Simulation summary

| formula | symmetry | case | theory | remark | result |
|---|---|---|---|---|---|
| amorphous mixed oxide of indium, gallium and zinc in the atomic proportions 1:4:1 | - | O atom (bonded to 1 In and 2 Ga; 2.65 Å from the defect) at an O vacancy holding two H (charge +2; as one H on metal and a hydroxyl; the missing O was bonded to 3 Ga; nearest metals Ga at 1.8 Å, Ga at 2.4 Å, Ga at 2.8 Å, Ga at 2.9 Å and Ga at 3.1 Å) | HSE06 on r2SCAN geometries | such values missed their lab check; a learned potential made the glass | nuclear quadrupole coupling constant C_Q of ¹⁷O 5.55 MHz |
| gas-phase reaction Fe(CO)3 → Fe(CO)2 + CO | - | - | PBE0-D3(BJ) | - | d(Fe-C) to the leaving ligand in the reactant 1.838 Å; Σ(Wiberg-Mayer bond orders) to the leaving ligand 0.80; relaxed stretching force constant of the bond being broken 224 N/m; Bader charge of the leaving ligand in the reactant -0.24 e; electronic dissociation energy to unrelaxed fragments 172 kJ/mol |
| Mo in place of one Al atom in the top plane of the Al(111) surface | - | - | rev-vdW-DF2 | - | vertical position of Mo above the clean surface's outermost atoms -0.28 Å; Δr(Mo) relative to the lattice site 0.28 Å; minimum Mo–Al interatomic distance 2.63 Å; Bader charge on Mo -1.52 e; maximum displacement of the host atoms 0.10 Å |
| asymmetric 48.9° grain boundary (1 -4 0)/(-10 -2 7) (Σ51) in fcc Ir | - | - | RPBE | not checked against measurements | GB energy 1.74 J/m² |
| cubic diamond (C) | - | Na interstitial | HSE06 | the carriers may be the host's own; a lower state may be missing; this method missed its lab check on levels | no-phonon line energy for hole trapping by the defect in charge state 0 3.90 eV; relaxation energy E_rel (hole capture, initial charge 0) 1.29 eV; mean phonon energy Eph for capture of a hole by the 0 charge state 58 meV; lower limit of the Huang-Rhys parameter for hole capture at q = 0 22.1; classical barrier for nonradiative hole capture in charge state 0 1.32 eV; PL peak position for radiative hole capture by the 0 charge state 2.61 eV |
| alpha-Al₂O₃ | R3̄c | S incorporated on the O sublattice, spin state with total moment 0 μB for defect charge +4 and 1 μB for defect charge +3 | r2SCAN | it has rearranged away from the named sites; one charge is never the lowest (negative U); an unsure charge correction; such values missed their lab check | E_rel (q = +4, from the q = +3 geometry) 2.61 eV; HR factor, q = +4, starting at the q = +3 geometry 45; energy of the effective phonon mode at charge +4, 1D configuration coordinate for the +4/+3 transition 54 meV; E_rel (q = +3, from the q = +4 geometry) 2.27 eV; HR factor, q = +3, starting at the q = +4 geometry 53; energy of the effective phonon mode at charge +3, 1D configuration coordinate for the +4/+3 transition 38 meV |
| hafnon (HfSiO₄) | - | Ge incorporated on the Hf sublattice, ground-state structure at each charge state q | HSE06 | not checked against measurements | trace of the relaxation volume tensor for q = +1, EF at the VBM -7.4 Å^3; relaxation volume in charge state +1 with the Fermi level at the conduction band minimum -3.4 Å^3 |
| *CHOH → *COH + *H on the Al/Ni-terminated NiAl(110) facet | - | - | optB88-vdW//rev-vdW-DF2 | not checked against measurements | reaction energy relative to isolated adsorbed species, without coadsorbate interactions 0.11 eV |
| CuAu-I ordered InGaAs₂ | - | Nb incorporated on the Ga sublattice, spin state with total moment 1 μB for defect charge +1 and 2 μB for defect charge 0 | DD-r2SCAN | such values missed their lab check | E_rel (q = +1, from the q = 0 geometry) 0.12 eV; HR factor, q = +1, starting at the q = 0 geometry 5.4; energy of the effective phonon mode at charge +1, 1D configuration coordinate for the +1/0 transition 20 meV; E_rel (q = 0, from the q = +1 geometry) 0.11 eV; HR factor, q = 0, starting at the q = +1 geometry 5.3; energy of the effective phonon mode at charge 0, 1D configuration coordinate for the +1/0 transition 20 meV |
| W(110) (clean surface) | - | bis(cyclopentadienyl)dimethylhafnium adsorbed on a full inhibitor layer of 3-hexyne (bound by hexyne → C6H9* + ½ H2; 3.4 per nm²), less one molecule per cell,, simulation cell cross-section 1.48 nm² | transition-state theory on rev-vdW-DF2//r2SCAN+rVV10 | not checked against measurements; with estimated vibrations | Arrhenius activation energy of molecular desorption at 250 °C 0.56 eV; log10 of the molecular desorption rate constant in s⁻¹ at 150 °C 11.2; log10 of the molecular desorption rate constant in s⁻¹ at 250 °C 12.4 |
| bare Rh(111) slab | - | C atom (in C6H18N3Si; bonded to 3 H and N; C-N 1.47 Å; one of 5 alike) of reacted SiH(NMe2)3 (split into C6H18N3Si (on Rh) and H (on Rh)), surface coverage 1.01 nm⁻² | r2SCAN+rVV10 | other products may be lower | d_min(C–H) 1.09 Å; longest C–H bond length 1.10 Å; Δz above the uppermost heavy atom of the adsorbate-free surface 2.9 Å |
| amorphous Ga-Zn-O with Ga:Zn = 1:1 | - | Ga atom (neighbours O at 1.80, 1.82, 1.83 and 1.88 Å; nearest metal Ga at 2.90 Å; 2.25 Å from the defect) at interstitial H (charge +1; as a hydroxyl; nearest metals Ga at 2.2 Å, Zn at 2.4 Å, Zn at 2.5 Å, Zn at 2.6 Å and Ga at 2.7 Å) | LAK on r2SCAN geometries | such values missed their lab check; a learned potential made the glass | ⁷¹Ga C_Q -13.0 MHz; electric-field-gradient (EFG) asymmetry η 0.52 |
| monoclinic InGaZnO₄ | P2/m | Re incorporated on the Ga sublattice, no cation disorder, net spin moment per supercell 0 μB in charge state +4 and 1 μB in charge state +3 | HISS | an unsure charge correction; the carrier changes its orbital on the way; such barriers missed their lab check, and real ones can be far lower | ΔEb for e⁻ capture (Marcus), initial charge state +4 0.92 eV; classical barrier to hole trapping by the defect in charge state +3, from configuration-coordinate curves 0.01 eV; Eb (Marcus), hole capture, q = +3 0.01 eV |
| chlorine substituting for oxygen in amorphous indium gallium zinc oxide (In:Ga:Zn = 4:1:1) | - | on a threefold O site with In neighbors at 2.11, 2.11 and 2.11 Å in the pristine host, Fermi energy at the conduction band edge, with respect to ½Cl₂ and ½O₂ | HISS | a learned potential made the glass; not checked against measurements; one site in one model; may include the glass's own relaxation | formation energy in charge state +1 2.43 eV; formation energy in charge state -1 3.17 eV |
| amorphous In-Ga-Zn oxide (In:Ga:Zn = 2:1:1) | - | In atom (neighbours O at 2.09, 2.12, 2.19, 2.24 and 2.33 Å; H at 2.07 Å; nearest metal Zn at 3.05 Å; 2.07 Å from the defect) at interstitial H (charge 0; as H on metal; nearest metals Zn at 1.7 Å, In at 2.1 Å, Zn at 2.6 Å, In at 2.8 Å and In at 3.0 Å) | HSE06 on r2SCAN geometries | a learned potential made the glass; the structure isn't a minimum in HSE06; this form is never the stable one in HSE06 | local s spin magnetization inside the PAW sphere -0.006 electrons; p spin population ρp inside the atom's PAW sphere 0.001 electrons; local d spin magnetization in the PAW sphere 0.009 electrons |
| OH- and NH-terminated β-Si₃N₄(0001) (6.0 OH/nm², 6.0 NH/nm²) | - | reaction O-H* + HfCl4 → O-HfCl3* + HCl at a full inhibitor layer of (dimethylamino)trimethylsilane (bound by SiMe3(NMe2) + H* → SiC3H9* + C2H7N; 2.0 per nm²), simulation cell cross-section 1.50 nm² | ωB97M-V//r2SCAN+rVV10 | not checked against measurements; the slab has a lower form | reaction energy from the separated reactants to the separated products 0.38 eV |
| Y-doped polar orthorhombic ZrO₂ (Pca2₁) with Y on 6.25% of cation sites and charge-compensating vacancies on 1.56% of O sites | - | (001)-oriented film, ε = 0% (biaxial), one Zr₃₀Y₂O₆₃ special quasirandom structure, monodomain, x1 along the long cell axis, x3 along P referenced to fluorite | PBEsol | not checked against measurements | d33,f along the film normal -3.89 pm/V |
| hydroxylated monoclinic ZrO₂(1̄11) surface with a bridging OH density of 4.5 nm⁻² | - | reaction O-H* + O-Hf(C5H5)(NMe2)2* → (O)2Hf(C5H5)(NMe2)* + HNMe2 (later ligand exchange; following O-H* + HfCp(NMe2)3 → O-Hf(C5H5)(NMe2)2* + HNMe2; the grafted Hf is bonded to two O of the surface), periodic surface cell, 1.33 nm² | r2SCAN+rVV10 | not checked against measurements | E_rxn to fully separated products 0.45 eV; reaction energy to infinitely separated products (best site among those sampled) 0.18 eV; ΔEr to the adsorbed product state, prior to desorption -0.06 eV; ΔE_des of the gaseous product 0.51 eV |
| sinoite (Si₂N₂O) | - | O-site vacancy, charge -1, spin 1/2, about C1 symmetry, nucleus: Si with 1 O at 1.63 Å and 3 N at 1.72 to 1.74 Å, 4.85 Å from the atom with the most spin | HSE06 | the isotropic part lacks core polarization | ²⁹Si A-tensor principal component of least magnitude -47.6 MHz; ²⁹Si principal hyperfine coupling constant (intermediate in magnitude) -47.7 MHz; largest-magnitude principal value of the ²⁹Si hyperfine tensor -53.4 MHz |
| a 5-atom Pt cluster on Ag(111) | - | unreacted with the surface | r2SCAN+rVV10 | this method missed its lab check; a larger cell may hold a lower, longer shape; rests on an intact structure that is metastable against reacting with the surface | energy of the heaped or upright form less the flat-lying form 0.98 eV |
| amorphous In-Zn-O with In:Zn = 1:1 | - | In atom (with a share of the trapped electrons; neighbours O at 2.10, 2.27 and 2.35 Å; H at 2.28 Å; nearest metal In at 2.92 Å; 1.86 Å from the defect) at an O vacancy holding one H (charge -1; as H on metal; the missing O was bonded to 4 In; nearest metals In at 1.9 Å, In at 2.1 Å, In at 2.3 Å, In at 2.6 Å and Zn at 3.1 Å) | r2SCAN | a learned potential made the glass; it may ionize in a larger cell; metals trap two of the electrons, and in HSE06 such forms are almost never as stable as charge +1 | change in atomic-sphere s occupancy Δns (same atom, with the defect minus without) 0.24 |
| orthorhombic TiSi₂ | Fddd | freestanding 1.07 nm (001) film, a < b < c setting, 5 atomic layers thick, ordered H adlayer of 5.1 atoms/nm² on the top surface, T = 300 K, transport along [11̄0], projected onto atomic spheres | r2SCAN | - | ballistic conductance fraction on the H adatoms 0.4 %; ballistic conductance projected onto layer 1 from the top (Ti + Si), normalized to the total 21.0 %; ballistic conductance projected onto layer 2 from the top (Ti + Si), normalized to the total 16.8 %; ballistic conductance projected onto layer 3 from the top (Ti + Si), normalized to the total 17.3 %; ballistic conductance projected onto layer 4 from the top (Ti + Si), normalized to the total 15.8 %; ballistic conductance projected onto layer 5 from the top (Ti + Si), normalized to the total 28.8 % |
| half-monolayer (2×1) phase of O in triply coordinated sites on Mo(110) | - | C atom (bonded to H, 2 C and Zr; one of 5 alike) of intact adsorbed ZrCp(NMe2)3, surface coverage 0.89 nm⁻² | r2SCAN on r2SCAN+rVV10 geometries | at best metastable, as a reacted form is lower; a charge-transfer final state, so the main line may lie higher | QTAIM charge of C in the presence of the core hole, including the hole's charge -1.30 e; Bader electrons gained by the adsorbate upon core-hole creation (overestimates the charge transfer) 0.72 |
| Cr–W pair (neutral atoms, isolated) | - | lowest state found, E(AB) − E(A) − E(B) | scalar-relativistic PBE0 | not checked against measurements | V(r = 0.3 Å) 9822.1 eV; V(r = 0.35 Å) 6536.8 eV; V(r = 0.4 Å) 4439.7 eV; V(r = 0.45 Å) 3088.6 eV; V(r = 0.5 Å) 2207.1 eV; V(r = 0.6 Å) 1193.9 eV |